Simulation summary

PBE+U run on SrFe₂SiO₆ (C2) finished: magnetic moment = 0.00 μB/atom
DFT (PBEsol) run on Co₂Ni (Cm), ε_[001] = +2%, uniaxial finished: magnetic moment = 1.29 μB/atom
DFT (r2SCAN) run on FeMnVO₆ (P4₂nm) finished: magnetic moment = 0.22 μB/atom
DFT (r2SCAN) run on Rh₃Co₇ (P3m1) finished: magnetic moment = 1.50 μB/atom
DFT (PBEsol) run on CoI₂, 2D sheet finished: magnetic moment = 0.33 μB/atom
DFT (PBE) run on Sc₃V₃Tl₂C₂ (P4̄m2), under biaxial strain of +0.5% in the (110) plane finished: magnetic moment = 0.30 μB/atom
PBE+U run on NaTlCr₄O₈ (Pmmn) finished: magnetic moment = 0.00 μB/atom
PBEsol+U run on BaCoSO (Cmcm), under biaxial strain of -1% in the (100) plane finished: magnetic moment = 0.75 μB/atom
DFT (PBE) run on MnCoPd3Ni3 (P4mm) finished: magnetic moment = 1.05 μB/atom
SCAN run on BiRuAl₂O₆ (R3), 5 GPa finished: magnetic moment = 0.10 μB/atom
LAK run on TiReS₂Se₂ (P6̄m2), under biaxial strain of -2.25% in the (0001) plane (remark: doubtful) finished: magnetic moment = 0.17 μB/atom
PBE+U run on NaMgCrF₆ (P321) finished: magnetic moment = 0.33 μB/atom
DFT (r2SCAN) run on Hf₂ZrV₂O₁₀ (R3m) (remark: doubtful: two programs disagree under PBEsol) finished: magnetic moment = 0.13 μB/atom
DFT (PBE) run on WCrO₄ (Cmmm), ε_[001] = +0.5%, uniaxial finished: magnetic moment = 0.00 μB/atom
LDA (VWN) run on MnPt₃ (Pm3̄m), lattice fixed to that of MnNi₃ finished: magnetic moment = 0.91 μB/atom [observed: unstrained MnPt3 (Cu3Au type, Pm-3m): saturation moment per atom = 1.01 μB (0 K, ordered state)]
revPBE run on Mn₂IrPd (P4/mmm) (remark: not the ground state) finished: magnetic moment = 2.18 μB/atom
DFT (PBEsol) run on CoPtNi (Imm2), under biaxial strain of +2% in the (001) plane finished: magnetic moment = 0.96 μB/atom
DFT-LDA run on CoFePt2Ni4 (Pmmm), +1.6% biaxial strain in the (001) plane, other dimensions held finished: magnetic moment = 0.97 μB/atom
DFT (PBEsol) run on Co₇Ni (Pmm2), under biaxial strain of +0.75% in the (001) plane finished: magnetic moment = 1.46 μB/atom
PBE+U run on Gd₂Co₁₇C₃ (R3̄m) finished: magnetic moment = 0.27 μB/atom
DFT (PBE) run on FeGeO₃ (C2/c), under biaxial strain of +3% in the (001) plane, other dimensions fixed finished: magnetic moment = 0.80 μB/atom
DFT (r2SCAN) run on MnSnCl₆ (R3), under biaxial strain of +3% in the (0001) plane finished: magnetic moment = 0.62 μB/atom
DFT (PBE) run on half-Heusler DyPtBi, under biaxial strain of +1% in the (001) plane, other dimensions fixed (remark: doubtful: the cells may be in different spin or electronic states, so their differences needn't come from the stated change) finished: magnetic moment = 1.60 μB/atom
r2SCAN+rVV10 run on VMoTe4 (P-6m2), on the lattice of TaMoTe4 finished: magnetic moment = 0.17 μB/atom